Crystal  Symmetry  System  Method  Calculated band gap [eV]  lab value
ordered Hf0.5Ti2.5Sn2  P4/m  -  HSEsol  0.0  -
Fe3 N2  R-3c  -  r²SCAN  0.0  -
Al3 O14 Sb1 Si2 Sr3  P321  +0.75% (0001) biaxial strain  r²SCAN  4.8  -
Ga1 Ni5 Se2  I4/mmm  -3% biaxial strain in (001), no Poisson relaxation  TASK  0.0  -
Ba1 Ni1 O3  P63mc  +2.25% biaxial strain in (0001), no Poisson relaxation  AM05  1.1  -
Se4 Te1 Zr1  C2/m  -  evGW0@r2SCAN  1.1  -
Bi1 Cl6 Li2 Tl1  R-3  -  HSE06  4.3  -
Sb1 Se1 U1  P4/nmm  -  rVV10+SOC  0.0  -
Bi1 Hg3 I3  Pm  -  HSE12  0.3  -
Nb8 Si1  I4/mmm  -  mBEEF  0.0  -
Ca2 In1 O6 W1  Fm-3m  at 2 gigapascals  r²SCAN  0.0  -
B3 C1 Co2 Gd2  P1  at 1.5 gigapascals  HSE06  0.0  -
FeCo2InN  P4/mmm  -  rMGGAC  0.0  -
Hg4 Mg1 Se1 Te4  Imm2  -  HSE06  0.4  -
Ni1 Pd5 Si3  I-4m2  -0.5% uniaxial strain parallel to [100]  HSE06  0.0  -
O1 Sr1  P63/mmc  -  AM05  2.8  O1 Sr1 (Fm-3m): band gap = 5.77 eV